With HSE06@PBE, we obtain for S5 Se1 Zn6 in P3m1, no. 156 a theoretical band gap of 2.74 eV. Calculations on ordered Sn₀.₇₅Si₀.₂₅O₂ in R3̄, no. 148 (+1.6% isotropic strain within the (0001) plane) with rigid-ion Morse (force field) yield a volume of 10.5 Å³ per atom. Calculations on CoV2RuO6 in R3 (-1% biaxial strain in the (0001) plane) with PBEsol yield a density of states within about 0.2 eV of the Fermi level of 0.509 states/eV per atom, a spin polarisation near the Fermi level of 96.96 % and a largest spin moment on one atom of 0.968 μB. With HSE03, we obtain for SrMg2Sb2 in P-3m1 a theoretical band gap of 1.41 eV.